Relaxed structures from a DFT study of interstitial O near the interface of amorphous Al2O3 on β-Ga2O3(-201)

They can include metastable forms and reference structures, such as a clean host or a free molecule. Learned potentials proposed many of the starting structures, and made any amorphous part.

A periodic cell (Al48Ga60O163, charge +1, net moment 1 μB), relaxed in r2SCAN:
271
Lattice="10.5862 0 0 0.3246 10.5813 0 0 0 25.3893" pbc="T T T"
Al 0.457 9.92 0.013
Ga 5.967 8.664 0.118
Ga 3.685 6.636 0.2
Ga 9.877 2.238 0.332
Ga 7.824 0.129 0.406
Ga 1.694 4.213 0.436
O 3.382 4.837 0.805
O 5.451 6.922 0.774
O 7.608 9.056 1.017
O 0.985 2.649 1.068
O 6.205 4.004 1.145
O 0.405 5.497 1.051
O 8.394 6.12 1.142
O 4.763 9.932 1.085
O 9.59 0.451 1.161
O 6.65 1.419 1.244
O 3.879 1.892 1.222
O 2.615 7.671 1.256
O 10.495 8.472 1.28
O 1.85 10.408 1.287
O 8.811 3.374 1.383
Ga 6.46 5.864 2.008
Ga 4.344 3.742 2.072
Ga 3.217 9.249 2.142
Ga 2.085 1.576 2.205
Ga 1.049 7.158 2.212
Ga 8.699 7.999 2.156
Ga 5.069 0.771 2.399
Ga 7.267 2.886 2.463
Ga 9.386 4.932 2.457
Ga 10.855 10.084 2.607
O 2.771 3.186 3.148
O 4.947 5.284 3.121
O 7.132 7.336 3.141
O 9.91 6.699 3.229
O 3.318 0.356 3.271
O 5.503 2.503 3.312
O 7.673 4.626 3.335
O 2.083 6.01 3.411
O 4.294 8.162 3.403
O 1.511 8.799 3.367
O 9.271 9.414 3.427
O 0.644 1.05 3.461
O 10.537 3.914 3.533
O 6.457 10.226 3.476
O 8.334 1.742 3.553
Ga 3.795 6.47 3.948
Ga 5.995 8.508 3.995
Ga 7.801 0.077 4.094
Ga 10.019 2.246 4.086
Ga 1.672 4.337 4.051
Ga 3.206 0.493 5.123
Ga 9.776 6.864 5.096
Ga 5.377 2.627 5.171
Ga 7.574 4.761 5.186
Ga 1.429 8.9 5.202
O 4.903 0.928 5.673
O 7.085 3.064 5.683
O 9.289 5.192 5.68
O 0.869 7.245 5.724
O 3.093 9.406 5.737
O 7.702 0.222 5.932
O 9.902 2.367 5.932
O 4.24 3.816 5.948
O 1.512 4.463 5.921
O 3.683 6.58 5.859
O 8.62 8.014 5.934
O 5.879 8.683 5.885
O 10.836 10.115 5.896
O 2.098 1.697 5.952
O 6.428 5.939 5.952
Ga 0.537 1.093 6.892
Ga 8.124 2.002 6.901
Ga 10.327 4.132 6.928
Ga 4.876 5.351 6.947
Ga 1.92 6.209 6.942
Ga 4.118 8.326 6.928
Ga 9.268 9.549 6.895
Ga 6.26 10.44 6.915
Ga 2.7 3.23 6.986
Ga 7.07 7.463 6.967
O 9.383 0.703 7.835
O 6.527 1.43 7.876
O 8.738 3.591 7.876
O 0.916 2.885 7.979
O 3.12 5.005 7.98
O 0.363 5.644 7.998
O 5.291 7.105 7.969
O 2.55 7.752 7.951
O 7.472 9.226 7.972
O 4.727 9.872 7.974
O 1.54 0.051 8.207
O 3.744 2.178 8.228
O 5.916 4.291 8.228
O 8.093 6.401 8.234
O 10.281 8.521 8.209
Ga 3.244 0.491 8.751
Ga 5.446 2.605 8.796
Ga 7.611 4.717 8.809
Ga 9.79 6.84 8.78
Ga 1.407 8.932 8.753
Ga 9.371 0.733 9.653
O 8.036 2.116 9.687
Ga 0.747 3.078 9.833
Ga 2.978 5.157 9.843
Ga 5.165 7.254 9.829
Ga 7.317 9.407 9.827
O 0.295 1.377 10.406
O 2.457 3.483 10.393
O 4.667 5.59 10.428
O 6.846 7.722 10.408
O 9.019 9.823 10.412
O 5.856 0.028 10.645
O 3.115 0.645 10.624
O 1.823 6.354 10.643
O 3.99 8.443 10.599
O 1.242 9.106 10.619
O 5.317 2.765 10.676
O 10.179 4.247 10.667
O 7.476 4.875 10.691
O 9.658 6.998 10.659
O 8.083 2.075 11.088
Ga 1.345 0.291 11.63
Ga 3.49 2.437 11.645
Ga 4.618 9.97 11.609
Ga 5.685 4.548 11.718
Ga 0.271 5.79 11.671
Ga 7.863 6.678 11.684
Ga 2.445 7.882 11.654
Ga 10.076 8.746 11.665
Ga 6.342 1.53 11.827
Ga 8.669 3.811 11.859
O 1.961 1.826 12.633
O 10.683 10.31 12.618
O 4.098 3.974 12.651
O 6.309 6.105 12.684
O 8.513 8.198 12.656
O 2.861 9.621 12.664
O 4.675 1.197 12.76
O 6.877 3.366 12.835
O 9.098 5.467 12.816
O 0.675 7.55 12.777
O 5.657 8.931 12.841
O 7.47 0.462 12.929
O 9.702 2.632 12.932
O 1.282 4.704 12.859
O 3.446 6.862 12.944
Ga 9.199 0.923 13.35
Ga 0.832 3.026 13.424
Ga 7.345 9.343 13.44
Ga 2.954 5.17 13.463
Ga 5.141 7.285 13.472
Al 2.779 9.75 14.437
Al 4.639 1.232 14.567
Al 6.848 3.426 14.621
Al 9.115 5.526 14.647
Al 0.551 7.654 14.596
O 6.264 1.788 15.04
O 4.43 10.17 14.961
O 1.283 0.267 15.148
O 8.522 3.907 15.121
O 10.759 5.993 15.127
O 9.072 0.993 15.197
O 2.152 8.251 15.153
O 0.739 2.948 15.251
O 5.627 4.582 15.259
O 2.857 5.065 15.27
O 7.986 6.711 15.338
O 5.303 7.4 15.316
O 7.245 9.495 15.277
O 3.502 2.335 15.378
O 9.974 8.768 15.393
Al 1.842 1.733 16.03
Al 6.406 6.128 15.982
Al 7.301 0.685 16.114
Al 4.042 3.924 16.12
Al 9.627 2.746 16.229
Al 5.542 9.066 16.173
Al 10.495 10.366 16.166
Al 1.345 5.159 16.447
Al 8.45 8.304 16.433
Al 2.332 8.314 16.957
O 5.639 0.128 17.085
O 0.097 1.381 17.134
O 7.959 2.259 17.08
O 10.463 4.19 17.201
O 8.707 10.197 17.242
O 1.502 6.787 17.344
O 6.718 8.054 17.339
O 3.933 9.055 17.267
O 2.643 4.183 17.44
O 6.928 5.248 17.416
O 1.024 9.457 17.456
O 2.596 1.04 17.557
O 5.088 3.502 17.69
O 9.304 7.199 17.709
Al 4.081 0.142 17.928
Al 6.966 3.405 18.115
Al 1.072 0.428 18.285
Al 8.216 5.937 18.378
Al 3.8 4.108 18.738
Al 0.329 7.417 18.678
Al 7.753 0.506 18.801
Al 10.207 4.1 18.932
O 8.455 4.245 19.006
Al 6.599 8.249 19.117
O 6.625 1.894 19.188
O 10.682 5.754 19.56
O 2.065 7.899 19.633
O 4.352 0.438 19.673
O 4.154 5.56 19.663
O 7.474 6.8 19.727
O 4.897 8.331 19.711
O 7.523 9.613 19.709
O 9.125 0.671 19.886
O 0.451 2.863 19.864
O 10.265 8.603 19.916
O 1.131 0.165 19.955
O 3.47 2.929 20.009
Al 3.579 7.17 20.12
Al 5.196 2.058 20.283
Al 1.927 3.063 20.827
Al 4.403 9.704 20.799
Al 10.534 1.27 20.922
Al 1.218 9.099 20.872
Al 9.009 9.587 20.901
O 5.802 3.711 20.958
Al 5.014 5.29 21.335
Al 0.312 5.812 21.309
Al 7.97 6.479 21.399
O 1.651 4.655 21.67
O 9.229 5.228 21.835
O 4.069 6.854 21.802
O 2.9 9.421 21.765
O 8.632 8.019 21.929
O 10.579 10.228 21.917
O 5.38 1.465 21.975
O 1.555 1.81 21.955
O 0.877 7.334 21.985
O 6.391 6.226 22.073
O 5.535 9.303 22.082
O 9.476 2.193 22.213
O 8.126 10.554 22.299
Al 6.144 0.061 22.744
Al 5.599 3.126 22.76
O 4.281 4.396 22.759
Al 5.47 7.628 22.826
Al 8.88 3.722 22.887
Al 9.244 0.635 23.218
Al 2.642 4.746 23.169
O 7.187 3.691 23.482
Al 3.1 9.395 23.559
Al 1.736 1.702 23.68
Al 0.973 7.358 23.726
Al 8.618 8.258 23.689
O 6.908 7.94 23.987
O 3.054 0.516 24.093
O 2.06 3.389 24.143
O 2.187 6.123 24.198
O 9.863 7.014 24.227
O 4.262 8.142 24.184
O 1.517 8.941 24.244
O 0.228 1.012 24.343
O 5.269 2.404 24.401
O 9.758 4.119 24.39
O 9.401 9.708 24.386
O 6.201 10.482 24.496
O 8.256 1.651 24.657
Al 4.49 0.956 25.135
Al 6.819 2.864 25.138
Al 9.586 5.627 25.282

A periodic cell (Al48Ga60O163, charge +1, net moment 1 μB), relaxed in r2SCAN:
271
Lattice="10.5862 0 0 0.3246 10.5813 0 0 0 25.3893" pbc="T T T"
Al 0.469 9.935 0.011
Ga 5.978 8.673 0.111
Ga 3.684 6.653 0.196
Ga 9.89 2.256 0.327
Ga 7.837 0.134 0.408
Ga 1.698 4.232 0.427
O 3.384 4.852 0.823
O 5.452 6.934 0.781
O 7.604 9.075 1.047
O 0.994 2.672 1.088
O 0.402 5.511 1.065
O 8.393 6.114 1.146
O 4.777 9.943 1.106
O 9.601 0.465 1.176
O 3.894 1.905 1.235
O 6.219 4.004 1.155
O 6.663 1.413 1.28
O 2.616 7.682 1.275
O 10.489 8.489 1.304
O 1.861 10.424 1.302
O 8.833 3.36 1.426
Ga 6.47 5.862 1.988
Ga 4.35 3.751 2.072
Ga 3.22 9.269 2.142
Ga 2.098 1.593 2.21
Ga 1.043 7.177 2.222
Ga 8.705 8.015 2.165
Ga 5.089 0.777 2.406
Ga 7.284 2.877 2.474
Ga 9.392 4.937 2.457
Ga 10.849 10.103 2.61
O 4.954 5.296 3.122
O 7.145 7.33 3.135
O 2.783 3.197 3.168
O 9.899 6.71 3.242
O 3.338 0.378 3.292
O 5.52 2.51 3.339
O 7.681 4.616 3.351
O 2.074 6.029 3.416
O 4.292 8.182 3.396
O 1.489 8.825 3.393
O 0.656 1.057 3.481
O 9.27 9.442 3.469
O 6.462 10.251 3.542
O 8.332 1.76 3.636
O 10.534 3.932 3.563
Ga 3.788 6.49 3.912
Ga 6.004 8.505 3.947
Ga 1.673 4.354 4.045
Ga 10.04 2.256 4.097
Ga 7.808 0.091 4.172
Ga 3.202 0.514 5.138
Ga 9.754 6.896 5.105
Ga 5.385 2.644 5.185
Ga 7.577 4.767 5.187
Ga 1.362 8.966 5.226
O 9.278 5.219 5.715
O 0.844 7.289 5.734
O 3.054 9.427 5.729
O 4.901 0.959 5.755
O 7.078 3.086 5.776
O 3.655 6.608 5.837
O 5.865 8.646 5.84
O 4.242 3.847 5.937
O 1.502 4.5 5.918
O 6.426 5.969 5.906
O 8.612 8.073 5.932
O 7.636 0.302 6.048
O 2.083 1.717 5.951
O 9.929 2.392 5.959
O 10.782 10.18 5.99
Ga 6.214 10.267 6.809
Ga 8.261 2.068 6.894
Ga 2.671 3.27 6.939
Ga 4.852 5.429 6.883
Ga 1.894 6.238 6.94
Ga 4.046 8.313 6.923
Ga 0.549 1.129 6.985
Ga 10.325 4.18 6.974
Ga 7.085 7.442 6.958
Ga 9.242 9.577 7.014
O 5.277 7.135 7.947
O 4.671 9.825 7.922
O 9.289 0.788 8.005
O 0.927 2.902 7.979
O 8.777 3.599 7.977
O 3.117 5.021 7.984
O 0.38 5.665 8.013
O 2.516 7.759 7.96
O 7.47 9.161 7.976
O 1.58 0.073 8.213
O 3.721 2.224 8.179
O 5.902 4.476 8.195
O 8.132 6.412 8.203
O 10.297 8.527 8.22
O 6.728 2.022 8.259
O 6.023 0.902 8.4
Ga 3.298 0.506 8.752
Ga 7.629 4.761 8.813
Ga 9.813 6.854 8.805
Ga 1.407 8.973 8.779
Ga 5.127 3.046 8.948
Ga 0.803 3.047 9.847
Ga 5.162 7.224 9.825
Ga 9.212 0.903 9.88
Ga 2.934 5.189 9.858
Ga 7.368 9.308 9.859
O 0.328 1.353 10.385
O 2.519 3.47 10.383
O 4.658 5.548 10.421
O 6.86 7.635 10.401
O 9.056 9.787 10.389
O 3.161 0.64 10.609
O 10.218 4.235 10.618
O 4.01 8.423 10.606
O 1.268 9.099 10.631
O 8.041 2.091 10.651
O 5.274 2.799 10.728
O 7.471 4.87 10.671
O 1.797 6.364 10.655
O 9.666 6.988 10.661
O 6.237 10.515 10.676
Ga 1.361 0.276 11.619
Ga 4.642 9.966 11.633
Ga 6.494 1.513 11.686
Ga 3.523 2.416 11.714
Ga 8.669 3.652 11.667
Ga 0.246 5.765 11.696
Ga 7.888 6.621 11.714
Ga 2.454 7.879 11.669
Ga 10.086 8.733 11.674
Ga 5.686 4.538 11.778
O 1.975 1.807 12.629
O 8.518 8.174 12.648
O 10.708 10.291 12.612
O 4.74 1.17 12.722
O 4.111 3.964 12.707
O 6.32 6.073 12.711
O 2.884 9.615 12.662
O 9.719 2.573 12.826
O 6.93 3.292 12.75
O 1.3 4.674 12.837
O 9.115 5.41 12.769
O 0.684 7.539 12.785
O 5.682 8.9 12.837
O 7.535 0.437 12.855
O 3.461 6.843 12.937
Ga 9.231 0.896 13.367
Ga 0.818 3.003 13.402
Ga 7.365 9.344 13.428
Ga 2.947 5.165 13.482
Ga 5.151 7.272 13.484
Al 2.793 9.735 14.441
Al 4.673 1.204 14.534
Al 6.893 3.375 14.557
Al 9.139 5.494 14.603
Al 0.565 7.642 14.609
O 4.453 10.145 14.937
O 6.302 1.752 15.001
O 1.297 0.255 15.135
O 8.555 3.87 15.071
O 0.193 5.969 15.107
O 9.092 0.983 15.194
O 0.744 2.924 15.224
O 5.67 4.53 15.21
O 2.17 8.235 15.156
O 2.88 5.058 15.282
O 8.01 6.677 15.308
O 5.327 7.368 15.322
O 7.265 9.484 15.262
O 3.527 2.309 15.352
O 9.986 8.757 15.394
Al 6.435 6.071 15.933
Al 1.858 1.717 16.016
Al 7.307 0.672 16.124
Al 4.066 3.894 16.104
Al 9.643 2.732 16.22
Al 5.562 9.049 16.174
Al 10.5 10.353 16.182
Al 8.461 8.291 16.43
Al 1.358 5.151 16.456
Al 2.345 8.307 16.97
O 5.644 0.127 17.058
O 0.115 1.377 17.125
O 7.972 2.259 17.06
O 10.474 4.175 17.187
O 8.725 10.198 17.238
O 1.503 6.78 17.34
O 6.748 8.069 17.337
O 3.953 9.046 17.26
O 2.646 4.158 17.434
O 6.94 5.237 17.394
O 1.044 9.459 17.447
O 2.611 1.033 17.547
O 5.096 3.507 17.663
O 9.312 7.183 17.699
Al 4.096 0.138 17.921
Al 6.976 3.395 18.096
Al 1.083 0.426 18.288
Al 8.219 5.928 18.365
Al 3.812 4.101 18.725
Al 0.328 7.409 18.688
Al 7.793 0.524 18.826
Al 10.218 4.089 18.921
O 8.466 4.239 18.993
Al 6.628 8.254 19.114
O 6.626 1.899 19.166
O 10.704 5.733 19.553
O 2.107 7.894 19.616
O 4.372 0.43 19.669
O 4.177 5.548 19.66
O 7.485 6.79 19.72
O 4.926 8.325 19.714
O 7.545 9.617 19.708
O 9.146 0.673 19.892
O 0.468 2.856 19.856
O 10.303 8.572 19.918
O 1.171 0.159 19.956
O 3.493 2.923 20.003
Al 3.609 7.162 20.113
Al 5.217 2.05 20.279
Al 1.944 3.052 20.816
Al 1.235 9.089 20.844
Al 4.415 9.698 20.794
Al 10.533 1.26 20.899
Al 9.06 9.587 20.861
O 5.821 3.706 20.967
Al 5.036 5.285 21.335
Al 0.333 5.808 21.3
Al 7.992 6.478 21.391
O 1.67 4.644 21.666
O 9.249 5.224 21.841
O 4.089 6.846 21.802
O 2.916 9.412 21.766
O 8.651 8.016 21.919
O 10.604 10.224 21.922
O 5.402 1.462 21.979
O 1.576 1.808 21.953
O 0.913 7.311 21.995
O 6.413 6.225 22.076
O 5.541 9.303 22.09
O 9.499 2.195 22.236
O 8.147 10.529 22.321
Al 6.163 0.054 22.744
Al 5.615 3.124 22.757
O 4.299 4.397 22.767
Al 5.488 7.625 22.82
Al 8.898 3.722 22.889
Al 9.265 0.631 23.204
Al 2.656 4.747 23.161
O 7.201 3.694 23.488
Al 3.11 9.397 23.551
Al 1.746 1.706 23.672
Al 0.985 7.359 23.725
Al 8.631 8.282 23.663
O 6.925 7.95 23.992
O 3.062 0.517 24.102
O 2.07 3.393 24.148
O 2.196 6.116 24.215
O 9.873 7.032 24.235
O 4.272 8.143 24.191
O 1.532 8.94 24.26
O 0.243 1.019 24.358
O 5.28 2.409 24.409
O 9.759 4.119 24.415
O 9.415 9.718 24.406
O 6.209 10.488 24.506
O 8.261 1.663 24.681
Al 4.497 0.964 25.135
Al 6.831 2.874 25.132
Al 9.59 5.645 25.28

A periodic cell (Al48Ga60O163, charge +1, net moment 1 μB), relaxed in r2SCAN:
271
Lattice="10.5862 0 0 0.3246 10.5813 0 0 0 25.3893" pbc="T T T"
Al 0.475 9.934 0.016
Ga 5.988 8.675 0.119
Ga 3.696 6.657 0.195
Ga 9.896 2.255 0.333
Ga 7.848 0.135 0.41
Ga 1.7 4.239 0.421
O 3.389 4.855 0.817
O 5.462 6.94 0.794
O 0.998 2.678 1.088
O 6.224 4.003 1.14
O 0.402 5.516 1.065
O 7.614 9.076 1.051
O 4.783 9.94 1.116
O 9.61 0.465 1.179
O 3.896 1.902 1.233
O 8.393 6.135 1.152
O 6.667 1.409 1.274
O 2.641 7.682 1.292
O 10.512 8.489 1.304
O 1.87 10.428 1.312
O 8.833 3.381 1.406
Ga 6.483 5.873 2.001
Ga 4.359 3.744 2.053
Ga 2.097 1.599 2.216
Ga 1.053 7.18 2.22
Ga 8.711 8.014 2.171
Ga 3.233 9.271 2.16
Ga 5.095 0.775 2.407
Ga 7.285 2.89 2.459
Ga 9.399 4.943 2.457
Ga 10.875 10.107 2.616
O 4.969 5.283 3.105
O 2.788 3.199 3.163
O 9.903 6.714 3.244
O 7.143 7.352 3.174
O 3.341 0.378 3.301
O 5.524 2.51 3.323
O 7.678 4.637 3.336
O 2.08 6.024 3.404
O 4.302 8.186 3.446
O 1.525 8.832 3.406
O 0.654 1.073 3.491
O 9.299 9.425 3.454
O 6.468 10.25 3.546
O 8.342 1.766 3.587
O 10.529 3.934 3.564
Ga 3.803 6.468 3.881
Ga 1.67 4.353 4.034
Ga 6.007 8.525 4.019
Ga 7.836 0.091 4.107
Ga 10.026 2.265 4.12
Ga 3.207 0.527 5.146
Ga 9.741 6.905 5.107
Ga 5.4 2.654 5.169
Ga 7.565 4.789 5.177
Ga 1.405 8.953 5.24
O 4.908 0.969 5.735
O 7.093 3.099 5.734
O 9.264 5.228 5.717
O 0.842 7.28 5.715
O 3.675 6.546 5.799
O 3.089 9.445 5.798
O 4.244 3.852 5.902
O 1.484 4.495 5.908
O 6.418 5.986 5.924
O 7.753 0.264 5.957
O 2.088 1.726 5.968
O 9.884 2.407 5.977
O 8.599 8.075 5.956
O 5.823 8.75 5.952
O 10.821 10.171 5.969
Ga 4.076 8.144 6.774
Ga 0.496 1.159 6.949
Ga 2.682 3.308 6.918
Ga 4.89 5.339 6.942
Ga 1.851 6.205 6.94
Ga 6.402 10.523 6.855
Ga 8.141 2.068 7.002
Ga 10.285 4.154 6.967
Ga 7.067 7.481 6.986
Ga 9.28 9.59 6.985
O 2.486 7.728 7.892
O 9.325 0.785 7.989
O 6.589 1.473 7.966
O 0.931 2.905 7.993
O 8.762 3.583 8.018
O 3.107 5.041 7.958
O 0.34 5.646 8.006
O 5.292 7.058 7.962
O 7.423 9.247 7.992
O 1.53 0.103 8.193
O 3.733 2.361 8.202
O 5.943 4.313 8.198
O 8.113 6.433 8.217
O 10.306 8.536 8.216
O 4.869 10.483 8.21
O 4.191 9.352 8.381
Ga 5.46 2.651 8.802
Ga 7.613 4.773 8.817
Ga 9.804 6.865 8.801
Ga 1.44 8.964 8.763
Ga 2.959 0.915 8.922
Ga 2.973 5.128 9.839
Ga 9.211 0.917 9.854
Ga 0.748 3.083 9.857
Ga 5.191 7.203 9.85
Ga 7.364 9.361 9.874
O 0.334 1.363 10.392
O 2.478 3.44 10.399
O 4.673 5.54 10.412
O 6.881 7.669 10.4
O 9.06 9.808 10.394
O 8.04 2.113 10.62
O 10.188 4.268 10.624
O 1.833 6.331 10.647
O 1.294 9.099 10.619
O 6.187 10.557 10.624
O 3.1 0.67 10.7
O 5.294 2.754 10.656
O 7.471 4.895 10.674
O 9.682 7.003 10.659
O 4.055 8.387 10.684
Ga 1.343 0.29 11.684
Ga 6.485 1.525 11.655
Ga 3.523 2.425 11.731
Ga 8.657 3.66 11.67
Ga 5.7 4.524 11.715
Ga 0.261 5.777 11.691
Ga 7.892 6.633 11.721
Ga 2.455 7.862 11.672
Ga 10.092 8.736 11.657
Ga 4.655 9.971 11.663
O 10.697 10.287 12.624
O 4.734 1.168 12.727
O 1.972 1.822 12.681
O 6.93 3.295 12.736
O 4.129 3.967 12.675
O 6.315 6.072 12.69
O 8.532 8.182 12.651
O 2.883 9.613 12.676
O 7.526 0.442 12.828
O 9.717 2.578 12.819
O 1.302 4.681 12.839
O 9.118 5.422 12.771
O 0.695 7.541 12.778
O 5.7 8.905 12.849
O 3.462 6.844 12.955
Ga 9.215 0.906 13.36
Ga 0.806 3.022 13.417
Ga 7.381 9.35 13.434
Ga 2.961 5.157 13.473
Ga 5.16 7.269 13.479
Al 4.676 1.203 14.539
Al 6.89 3.381 14.544
Al 2.798 9.731 14.454
Al 9.139 5.498 14.603
Al 0.568 7.642 14.607
O 4.457 10.144 14.943
O 6.306 1.756 14.996
O 1.297 0.252 15.141
O 8.552 3.873 15.065
O 0.193 5.971 15.106
O 9.089 0.982 15.189
O 0.738 2.93 15.237
O 5.668 4.532 15.207
O 2.17 8.233 15.164
O 2.88 5.045 15.274
O 8.01 6.681 15.308
O 5.332 7.37 15.319
O 7.272 9.491 15.265
O 3.529 2.308 15.357
O 9.988 8.757 15.393
Al 6.436 6.071 15.93
Al 1.857 1.718 16.017
Al 7.309 0.678 16.125
Al 4.067 3.894 16.105
Al 9.641 2.737 16.225
Al 5.564 9.05 16.174
Al 10.502 10.355 16.179
Al 8.463 8.294 16.432
Al 1.358 5.15 16.454
Al 2.345 8.305 16.976
O 5.644 0.132 17.057
O 0.112 1.376 17.127
O 7.974 2.263 17.06
O 10.471 4.181 17.191
O 8.727 10.203 17.24
O 1.503 6.777 17.342
O 6.75 8.075 17.339
O 3.954 9.046 17.262
O 2.647 4.162 17.434
O 6.941 5.239 17.392
O 2.609 1.034 17.548
O 1.042 9.457 17.45
O 5.097 3.51 17.664
O 9.313 7.186 17.7
Al 4.096 0.139 17.921
Al 6.977 3.398 18.096
Al 1.081 0.425 18.289
Al 8.219 5.931 18.364
Al 3.813 4.105 18.726
Al 0.328 7.41 18.688
Al 7.796 0.525 18.828
Al 10.217 4.092 18.925
O 8.464 4.242 18.995
Al 6.63 8.257 19.115
O 6.628 1.9 19.166
O 10.705 5.737 19.554
O 2.11 7.897 19.617
O 4.373 0.431 19.669
O 4.179 5.551 19.661
O 7.486 6.793 19.72
O 4.928 8.327 19.716
O 7.546 9.62 19.711
O 9.148 0.674 19.895
O 0.468 2.858 19.858
O 10.305 8.573 19.921
O 1.173 0.16 19.957
O 3.494 2.925 20.002
Al 3.612 7.164 20.115
Al 5.218 2.051 20.277
Al 1.946 3.054 20.817
Al 1.237 9.091 20.846
Al 4.417 9.7 20.796
Al 10.536 1.261 20.901
Al 9.062 9.589 20.864
O 5.821 3.707 20.965
Al 5.038 5.287 21.335
Al 0.336 5.811 21.301
Al 7.995 6.481 21.391
O 1.673 4.647 21.666
O 9.252 5.227 21.838
O 4.092 6.847 21.804
O 2.918 9.412 21.768
O 8.652 8.018 21.92
O 10.607 10.225 21.924
O 5.405 1.461 21.976
O 1.581 1.809 21.953
O 0.916 7.314 21.997
O 6.417 6.226 22.077
O 5.542 9.304 22.094
O 9.505 2.196 22.237
O 8.15 10.529 22.327
Al 6.165 0.055 22.746
Al 5.618 3.124 22.753
O 4.303 4.398 22.768
Al 5.492 7.625 22.823
Al 8.904 3.726 22.887
Al 9.27 0.633 23.207
Al 2.66 4.749 23.161
O 7.206 3.693 23.482
Al 3.115 9.395 23.553
Al 1.751 1.706 23.673
Al 0.987 7.361 23.728
Al 8.634 8.286 23.664
O 6.928 7.951 23.995
O 3.066 0.516 24.104
O 2.074 3.394 24.146
O 2.195 6.115 24.218
O 9.874 7.036 24.236
O 4.275 8.137 24.195
O 1.539 8.939 24.265
O 0.25 1.018 24.36
O 5.286 2.407 24.405
O 9.765 4.132 24.407
O 9.42 9.719 24.409
O 6.209 10.484 24.507
O 8.269 1.665 24.681
Al 4.502 0.965 25.135
Al 6.838 2.875 25.125
Al 9.588 5.65 25.282
